Computed values

At the PBEsol level, the band of the symmetric C-H stretch of CH3 bonded to N (4 modes per cell) at the reacting site after the step O-Mo(NMe2)3* → O-MoH(NMe2)2* + MeN=CH2 (earlier: Mo(NMe2)4 binds at O-H and loses NMe2 as HNMe2) on α-cristobalite SiO2(101) surface with 4.9 single silanol groups per nm² (1.6 nm² cell) (remark: not checked against measurements; the product may have lower forms) shows an infrared intensity per cell for polarization perpendicular to the surface of 74 km/mol.
At the rev-vdW-DF2 level, the band of the symmetric Si-O stretch of O bonded to C and Si (mixed with the Si-C stretch of CH2 bonded to C and Si; skeletal bend at Si bonded to C, N and two O; the higher in wavenumber of 2 such; one mode per cell) at the reacting site after the step N-H* + Si(nPr)(OMe)3 → N-Si(nPr)(OMe)2* + MeOH on β-Si3N4(0001) with 6.0 NH2 and 6.0 NH per nm² (1.5 nm² cell) (remark: not checked against measurements; the product may have lower forms) shows an infrared intensity per cell for polarization perpendicular to the surface of 3.8 km/mol.
At the PBEsol level, the band of the bend of SiH bonded to two Si and Sn (the lower in wavenumber of 2 such; one mode per cell) at the reacting site after the step SiH4(g) → SiH3* + H* (at the two atoms of one dimer (bare Si and bare Sn)) on clean Si(001)-2×1 (2.4 nm² cell) (remark: not checked against measurements; the product may have lower forms) shows an infrared intensity per cell for polarization perpendicular to the surface of 0.2 km/mol.
At the PBEsol level, the band of the skeletal bend at Mo bonded to three Cl and three O (mixed with the skeletal bend at Hf bonded to Cl and six O; one mode per cell) at the reacting site after the step O-H* + MoOCl4 → O-MoOCl3* + HCl on hydroxylated m-HfO2(-111) surface (OH coverage: 2.3 nm⁻² terminal, 2.3 nm⁻² bridging) (1.3 nm² cell) (remark: not checked against measurements; other bonds also changed, which the equation doesn't show; the product may have lower forms; rough, from few k-points) shows a total in-plane IR intensity per cell (both components added) of 10 km/mol.
At the PBEsol level, the band of the torsion of SH2 bonded to Zn (one mode per cell) at the reacting site after the step S-H* + MoO2Cl2 → S-MoO2Cl* + HCl on (110) face of zinc-blende ZnS covered with one H2S per outermost zinc atom, with one in three molecules dissociated into SH and H (1.2 nm² cell) (remark: not checked against measurements; the product may have lower forms; less sure, as it couples to atoms that were held) shows an infrared intensity per cell for polarization perpendicular to the surface of 2.6 km/mol.
At the r²SCAN+rVV10 level, the band of the Si-H stretch of SiH3 bonded to O (the 3rd highest in wavenumber of 3 such; one mode per cell) at the reacting site after the step O-H* + SiH3(NiPr2) → O-SiH3* + HNiPr2 on a-InGaZnO4 surface at a coverage of 6.9 OH/nm² (1.2 nm² cell) (remark: not checked against measurements; one small patch, and a learned potential made the glass; the product may have lower forms) shows an infrared intensity per cell for polarization perpendicular to the surface of 1.9 km/mol.
At the r²SCAN+rVV10 level, the band of the antisymmetric deformation of CH3 bonded to N (the higher in wavenumber of 2 such; 2 modes per cell) at the reacting site after the step SiMe3(NMe2) → SiMe3* + NMe2* on bare Ag(111) (1.2 nm² cell) (remark: not checked against measurements; the product may have lower forms) shows an infrared intensity per cell for polarization perpendicular to the surface of 3.2 km/mol.
According to r²SCAN+rVV10, the band of the skeletal bend at CH bonded to two C and Ru (mixed with the skeletal bend at Ru bonded to two C and 9 Ru; bend of CH bonded to two C and Ru; the higher in wavenumber of 2 such; one mode per cell) at the reacting site before the step C5H5* → C5H4* + H* (earlier: Cp is adsorbed alone) on clean Ru(0001) surface (1.0 nm² cell) (remark: not checked against measurements) has an infrared intensity per cell for polarization perpendicular to the surface of 0.0 km/mol.
At the PBEsol level, the band of the bend of OH bonded to three La (the 3rd highest in wavenumber of 4 such; 3 modes per cell) at the reacting site after the step O-H* + O-HfCl3* → (O)2HfCl2* + HCl (earlier: HfCl4 binds at O-H and loses Cl as HCl) on hydroxylated (0001) surface of hexagonal La2O3 with 10.0 OH groups per square nanometer (1.2 nm² cell) (remark: not checked against measurements; one of several forms of this termination; the product may have lower forms; less sure, as it couples to atoms that were held; rough, from few k-points) shows a total in-plane IR intensity per cell (both components added) of 570 km/mol.
At the r²SCAN+rVV10 level, the band of the symmetric Ru-C stretch of CH bonded to two C and Ru (one mode per cell) at the reacting site after the step Ru(EtCp)2 → C14H17Ru* + H* (Ru(EtCp)2 dissociates at a C-H bond of an ethyl's CH3) on bare Ir(111) (1.0 nm² cell) (remark: not checked against measurements; the product may have lower forms) shows an infrared intensity per cell for polarization perpendicular to the surface of 9.1 km/mol.
At the r²SCAN+rVV10 level, the band of the bend of OH bonded to two Al (the 2nd highest in wavenumber of 3 such; one mode per cell) at the reacting site after the step O-H* + O-Hf(OH)3* → (O)2Hf(OH)2* + H2O (earlier: HfCl4 binds at O-H and loses Cl as HCl, then H2O replaces the grafted group's Cl with OH, releasing HCl (three times)) on (0001)-oriented α-Al2O3 with a hydroxylated surface (15.3 bridging OH sites/nm²) (1.4 nm² cell) (remark: not checked against measurements; the product may have lower forms) shows an infrared intensity per cell for polarization perpendicular to the surface of 1.3 km/mol.